Simulation summary

Cu1 O2 Zn1 (space group P3m1), pressurized to 12 GPa / PBE+D4 (remark: doubtful: it includes the strain energy of another functional's geometry) / H − H(Cm): -11.10 meV per atom